| Crystal | Symmetry | Case | Method | Computed width of the largest electronic gap close to E$_{F}$ [eV] | Computed HOMO-LUMO gap [eV] |
|---|---|---|---|---|---|
| Zn2SSe | Pm | F substituting for S (site 3 of 3), 1 in 6 | hybrid DFT (HSE06) | 1.589 | 0.000 |